First-principles data

Calculations on a Ta₅Ru(010) slab (Cmmm, #65) (20.5 Å film) with PET-MAD-S 1.6 (machine-learned potential) yield a surface energy σ of 2.9 J m-2. With DFT (r2SCAN), we obtain for a neutral Ge vacancy in Hf4AuGeN2 (P-6m2) (32-atom cell, from the pure elements) (remark: doubtful) a formation energy of 2.0 eV.